HSE06 hybrid DFT gives N_O in a-InGaZnO4 (at an O site originally bonded to Ga at 1.84 Å, Ga at 1.88 Å, Zn at 2.03 Å) (remark: a learned potential made the glass; not checked against measurements, and a related check on crystals missed; the RPA puts such levels lower in energy; one site in one model) a (+1/-1) level's depth below the conduction band minimum of 0.90 eV.